GGA-PBEsol predicts that Ba3W2O9 in R-3c has a direction-averaged hole mass mh (harmonic mean) of 3.211 m0.